Simulation summary

- Y<sub>3</sub>Mg<sub>2</sub>Cu<sub>3</sub> [Cmcm]: r²SCAN formation energy -0.2 eV/atom
- Tb2Ir2Ga [C2/c], neutral Tb vacancy: r²SCAN (remark: 4f moments left out) change of the net moment by a vacancy 0.00 μB
- pyrochlore Lu<sub>2</sub>Ru<sub>2</sub>O<sub>7</sub>, Li interstitial defect: r²SCAN (remark: may include the filling of a band) binding energy of one added Li atom 0.88 eV, voltage for one added Li atom 0.88 V
- Cd16Zn16TeSe31 [Imm2]: HSEsol volume 25 Å³/atom